{"formula": "dolomite-type MgSnB2O6", "xc": "DFT (r2SCAN)", "band gap pressure coefficient [meV/GPa]": 55.3, "theoretical derivative of the band gap with respect to ln V [eV]": -8.18, "theoretical logarithmic volume derivative of the minimum direct bandgap [eV]": -7.53, "bulk modulus −V(∂P/∂V) [GPa]": 148}
{"formula": "TiP2O6F2", "sg": "P-3", "xc": "r2SCAN+rVV10", "band gap pressure coefficient [meV/GPa]": 56.6, "theoretical derivative of the band gap with respect to ln V [eV]": -1.61, "theoretical logarithmic volume derivative of the minimum direct bandgap [eV]": -1.19, "bulk modulus −V(∂P/∂V) [GPa]": 28.5}
{"formula": "La6Ge3S14", "sg": "P3", "xc": "DFT (r2SCAN)", "band gap pressure coefficient [meV/GPa]": -32.5, "theoretical derivative of the band gap with respect to ln V [eV]": 2.08, "theoretical logarithmic volume derivative of the minimum direct bandgap [eV]": 1.15, "bulk modulus −V(∂P/∂V) [GPa]": 64.0}
{"formula": "ScMgCu3Se4", "sg": "P-43m", "xc": "DFT (r2SCAN)", "band gap pressure coefficient [meV/GPa]": 56.0, "theoretical derivative of the band gap with respect to ln V [eV]": -3.54, "theoretical logarithmic volume derivative of the minimum direct bandgap [eV]": -3.54, "bulk modulus −V(∂P/∂V) [GPa]": 63.1}